DFT results

crystal, case, functional, remark, log10 of the Ru(0001)/SiO₂ uptake rate ratio at 150 °C, log10 of the Ru(0001)/SiO₂ uptake rate ratio at 250 °C, log10 of the Ru(0001)/SiO₂ uptake rate ratio at 350 °C
clean ruthenium (0001) versus OH-terminated amorphous SiO₂ (4.1 OH/nm²), "initial uptake of (tert-butylimido)tris(dimethylamido)tantalum with no inhibitor, under 10 Pa of precursor", transition-state theory on optB88-vdW//r²SCAN+rVV10 (no better than guessing on published processes), "r2SCAN+rVV10 missed its lab check on sticking probabilities; first steps on ideal surfaces, not a film's selectivity; one patch of a glass that a learned potential made; the slab has a lower form; this approach missed its lab check on selectivity; uptake on Ru(0001) may be too high", 0.0, 0.0, 0.0